DFT results

Calculations on the reaction Al(CH3)Br2* → Al(CH3)Br* + Br* on Al-terminated γ-TiAl(110) with rev-vdW-DF2 yield a d_TS(Al-Br), breaking bond of 3.18 Å, a magnitude of the imaginary frequency at the transition state in the rigid-slab approximation of 41 cm^-1, a Q_ads^TS (Bader, net) of -1.23 e and a ΔZPE‡ (forward) of -0.01 eV.